Simulation summary

Within GGA-PBEsol, a substitutional Be impurity at the Si site (next to 4 Hf and 4 Si) in HfSi2 (No. 15) (1 out of 20) is found to have a density of states within about 0.4 eV of the Fermi level of 0.207 states/eV per atom.
The (001) surface of NiAl12 (Im-3) (3.7 Å film) was studied in DFT-LDA, where its density of states within about 0.2 eV of the Fermi level equals 0.393 states/eV per atom.
Within DFT-LDA, a neutral Bi vacancy in LaNiBi (No. 216) (24 atoms/cell) (remark: doubtful) is found to have a net spin moment of the cell of 0.362 μB and a largest spin moment on one atom of 0.041 μB.
an InGa4As5(100) slab (No. 119) (t_film = 6.1 Å) was studied in r2SCAN+rVV10, where its ionization energy equals 5.09 eV.
Within GGA-PBEsol, Na2UF6 (No. 150) is found to have a largest spin moment on one atom of 1.661 μB.
TaRuAu (No. 107) was studied in GGA-PBEsol (remark: without LO-TO splitting), where its top optical phonon equals 211 cm-1.
The (001) surface of Ni4Cu4Zn (I4/mmm) (3.6 Å film) was studied in vdW-DF3-opt1, where its density of states within about 0.2 eV of the Fermi level equals 1.478 states/eV per atom.
A film, in (010) orientation, of Ca2MnO4 (roughly 14 angstroms thick, using the ordered phase's crystallographic axes, outermost calcium atoms replaced by magnesium) was studied in DFT-LDA, where its electron affinity equals 5.07 eV.